Computed values

formula & case & method & remark & result \\
\hline
wurtzite AlN with Ga on 50% of the cation sites & stress-free, one quasi-random Al24Ga24N48 cell, uniform polarization reversal through the layered hexagonal structure & r2SCAN+rVV10 & not checked against measurements & ΔE$_{sw}$ (switching barrier) 394.5 meV per formula unit; reaction energy of polarization switching, E$_{final}$ − E$_{initial}$, without dopant rearrangement 0.0 meV per formula unit \\
Al- and F-doped o-ZrO$_2$ (Pca2₁), Al on 3.12% of cation sites and F on 1.56% of anion sites & fully relaxed, one Zr$_{31}$AlO$_{63}$F SQS, uniform switching through the tetragonal P4_2/nmc structure & PBEsol & not checked against measurements & ΔE$_{sw}$ (switching barrier) 37.5 meV per formula unit; reaction energy of polarization switching, E$_{final}$ − E$_{initial}$, without dopant rearrangement 9.1 meV per formula unit; P$_s$ = ΔP/2 along the c axis 50.3 μC cm⁻² \\
boron-doped wurtzite GaN (4.17% of cation sites) & (0001) film, ε$_{xx}$ = ε$_{yy}$ = +2%, single SQS cell (Ga$_{46}$B$_2$N$_{48}$), lowest unconstrained switching pathway found, 48 f.u. switched & PBEsol & not checked against measurements & ΔE$_{sw}$ (switching barrier) 98.9 meV per formula unit \\
polar o-Hf$_{0.5}$Zr$_{0.5}$O$_2$ with 9.38% of the cations replaced by Pb and 4.69% of the O sites left vacant as compensation & fully relaxed, one Zr$_{15}$Hf$_{14}$Pb$_3$O$_{61}$ SQS, lowest unconstrained polarization switching pathway found for 32 f.u. & r²SCAN & not checked against measurements & ΔE$_{sw}$ (switching barrier) 46.2 meV per formula unit \\
polar o-ZrO$_2$ with 3.12% of the cations replaced by Ce & stress-free cell, one SQS of composition Zr$_{31}$CeO$_{64}$, uniform +P to -P reversal, polar ↔ spacer layers & HSE06 on r2SCAN+rVV10 geometries & not checked against measurements & ΔE$_{sw}$ (switching barrier) 36.1 meV per formula unit \\
polar orthorhombic (Pca21) Hf0.5Zr0.5O2 with Ti on 6.25% of the cation sites & (111) film at 0% biaxial strain, one quasi-random Hf15Zr15Ti2O64 cell, uniform polarization reversal with oxygen crossing the cation planes, through Pbcm & PBEsol & not checked against measurements & ΔE$_{sw}$ (switching barrier) 140.3 meV per formula unit; reaction energy of polarization switching, E$_{final}$ − E$_{initial}$, without dopant rearrangement 0.2 meV per formula unit; P$_s$ = ΔP/2 along the c axis 67.9 μC cm⁻² \\
polar o-Hf$_{0.5}$Zr$_{0.5}$O$_2$ with 6.25% of the cations replaced by Ga and 1.56% of the O sites left vacant as compensation & uniform cation-plane-crossing switching path through Pbcm (oxygen crosses), (111) film, ε$_{biax}$ = 0%, one quasirandom Hf$_{15}$Zr$_{15}$Ga$_2$O$_{63}$ cell & r2SCAN+rVV10 & not checked against measurements & ΔE$_{sw}$ (switching barrier) 142.0 meV per formula unit; reaction energy of polarization switching, E$_{final}$ − E$_{initial}$, without dopant rearrangement 7.6 meV per formula unit; P$_s$ = ΔP/2 along the c axis 71.3 μC cm⁻²; P$_s$ (⊥ film plane) 41.5 μC cm⁻² \\
polar o-ZrO$_2$ with 6.25% of the cations replaced by Gd and 1.56% of the O sites left vacant as compensation & uniform cation-plane-crossing switching path through Pbcm (oxygen crosses), (111) film, ε$_{biax}$ = +1%, one quasirandom Zr$_{30}$Gd$_2$O$_{63}$ cell & r²SCAN & not checked against measurements & ΔE$_{sw}$ (switching barrier) 161.6 meV per formula unit; reaction energy of polarization switching, E$_{final}$ − E$_{initial}$, without dopant rearrangement 8.1 meV per formula unit; P$_s$ = ΔP/2 along the c axis 70.0 μC cm⁻² \\
scandium-doped wurtzite AlN (8.33% of cation sites) & (0001) epitaxial film, biaxial strain of -3%, alloy modelled by one Al$_{44}$Sc$_4$N$_{48}$ SQS, spatially uniform P reversal passing through hexagonal BN-like layers & r2SCAN+rVV10 & not checked against measurements & ΔE$_{sw}$ (switching barrier) 645.1 meV per formula unit; reaction energy of polarization switching, E$_{final}$ − E$_{initial}$, without dopant rearrangement 0.0 meV per formula unit \\
wurtzite AlN with Li on 4.17% of the cation sites and Ti on 8.33% of the cation sites & stress-free, one quasi-random Al42Ti4Li2N48 cell, uniform polarization reversal through the layered hexagonal structure & r²SCAN & not checked against measurements & ΔE$_{sw}$ (switching barrier) 159.4 meV per formula unit; reaction energy of polarization switching, E$_{final}$ − E$_{initial}$, without dopant rearrangement -5.0 meV per formula unit; P$_s$ = ΔP/2 along the c axis 130.9 μC cm⁻² \\
polar o-Hf$_{0.5}$Zr$_{0.5}$O$_2$ with 6.25% of the cations replaced by Al and 1.56% of the O sites left vacant as compensation & (001) epitaxial film, biaxial strain of -1%, alloy modelled by one Hf$_{15}$Zr$_{15}$Al$_2$O$_{63}$ SQS, spatially uniform switching via a tetragonal structure & r²SCAN & not checked against measurements; the tetragonal structure is distorted & ΔE$_{sw}$ (switching barrier) 53.6 meV per formula unit; reaction energy of polarization switching, E$_{final}$ − E$_{initial}$, without dopant rearrangement 39.4 meV per formula unit; P$_s$ = ΔP/2 along the c axis 45.6 μC cm⁻² \\
w-AlN with mutually compensating cation and nitrogen vacancies (4.17% and 4.17% of the respective sublattices) & stress-free conditions, Al$_{46}$N$_{46}$ computational cell, 48 formula units reversing polarization by the lowest-barrier unconstrained path located & r²SCAN & not checked against measurements & ΔE$_{sw}$ (switching barrier) 50.1 meV per formula unit \\